Simulation summary

Formula & Symmetry & System & Functional & Calculated E_gap [eV] \\
\hline
monoclinic Co1 Ni2 Pd1 Si8 & Cm & biaxially strained by +1.6% in the (010) plane & SCAN & 0.0 \\
tetragonal C1 N1 Ta1 Ti1 & P4/mmm & - & PBEsol & 0.0 \\